First-principles data

formula & space group & system & functional & remark & result \\
\hline
ScGe6Te2 & R-3m & - & DFT (r2SCAN) & - & formation energy -0.37 eV/atom \\
Cl$_{8}$F$_{4}$H$_{12}$N$_{3}$RbSn$_{4}$ & P1 & (001)-oriented surface & DFT (r2SCAN) & - & surface energy 0.18 J/m2 \\
GeIn$_{14}$Mg$_{9}$S$_{32}$ & P1 & - & hybrid DFT (HSE06) & - & calculated band gap 1.11 eV \\
Ho2Sn2O7 & Fd-3m & (110) surface & band alignment in G0W0 (on r2SCAN's bands) & 4f levels left out & ionisation energy by G0W0 7.27 eV; electron affinity by G0W0 at the most stable face 2.07 eV \\